DFT results

## Ba2Nb5O9 (P4/mmm), F substituting for O (site 4 of 4), 1 in 18
HSE06 results
density of states within about 0.4 eV of the Fermi energy: 0.150 states/eV per atom

## Pt-Pd-Bi compound PtPd₉Bi₂ (P4/mmm, #123), zinc incorporated on the palladium sublattice (site 2 of 4), 1 of 18 replaced
r2SCAN results
density of states within about 0.4 eV of the Fermi energy: 0.718 states/eV per atom

## InP (P63/mmc)
optB88-vdW results
density of states within about 0.4 eV of the Fermi energy: 0.379 states/eV per atom

## perovskite lanthanum titanium trioxide (Pnma, #62)
r²SCAN+SOC results
density of states within about 0.4 eV of the Fermi energy: 0.491 states/eV per atom

## Fe-Zn compound FeZn₂ (I4₁/amd, #141)
HSEsol results
density of states within about 0.4 eV of the Fermi energy: 0.212 states/eV per atom
spin polarisation near the Fermi level: -0.85 %
max. atomic spin moment ms: 3.023 Bohr magnetons

## Ba-Sr-Mg compound BaSr₂Mg (C2/m, #12)
PBEsol results
density of states within about 0.4 eV of the Fermi energy: 1.180 states/eV per atom

## Pd-Cu-Bi compound Pd₉CuBi₂ (P4/mmm, #123), lead incorporated on the bismuth sublattice, 1 of 4 replaced
vdW-DF3-opt2 results
density of states within about 0.4 eV of the Fermi energy: 0.739 states/eV per atom

## zirconium titanium carbide ZrTi₅C₆ (P4/mmm, #123), nitrogen incorporated on the carbon sublattice (site 3 of 4), 1 of 24 replaced
MGGAC results
density of states within about 0.4 eV of the Fermi energy: 0.131 states/eV per atom

## KCuF3 (Pm-3m), neutral F vacancy, 40-atom cell
MS-PBEl results
density of states within about 0.4 eV of the Fermi energy: 0.325 states/eV per atom

## terbium manganese gallium silicide Tb₃Mn₃Ga₂Si (P31m, #157), aluminum incorporated on the gallium sublattice, 1 of 6 replaced
SCAN+rVV10 results
density of states within about 0.4 eV of the Fermi energy: 1.240 states/eV per atom
spin polarisation near the Fermi level: -53.07 %
M_tot per cell: 85.24 Bohr magnetons
max. atomic spin moment ms: 5.951 Bohr magnetons

## tantalum niobium silicide TaNb₄Si₃ (I4/mcm, #140)
PBEsol results
density of states within about 0.4 eV of the Fermi energy: 0.552 states/eV per atom
VRH shear modulus G: 116.7 GPa
E_VRH: 294.9 GPa
C11: 406.1 GPa
C12: 130.6 GPa
C13: 112.2 GPa

## Cu-In compound Cu₅In (P6̄2m, #189), tin incorporated on the indium sublattice, 1 of 6 replaced
r²SCAN+SOC results
density of states within about 0.4 eV of the Fermi energy: 0.289 states/eV per atom

## zirconium nickel germanide ZrNi₃Ge₂ (P6₃/mmc, #194)
MS-PBEl results
density of states within about 0.4 eV of the Fermi energy: 0.612 states/eV per atom

## BaCaAu2 (P4/mmm), Rb substituting for Ba, 1 in 8
r2SCAN results
density of states within about 0.4 eV of the Fermi energy: 0.623 states/eV per atom

## Pd2Au5Ag (Pbam), neutral Pd vacancy, 32-atom cell
LDA results
density of states within about 0.4 eV of the Fermi energy: 0.335 states/eV per atom

## Al₅ScAs₅Se (P1, #1)
SOGGA results
density of states within about 0.4 eV of the Fermi energy: 0.209 states/eV per atom
mixing energy relative to Sc₆As₅Se and Al₆As₅Se in the C2/m structure: 46.25 meV/atom